Simulation summary

Within r2SCAN, RbKS in P4/nmm is found to have a magnetic moment of 0.00 Bohr magnetons per atom.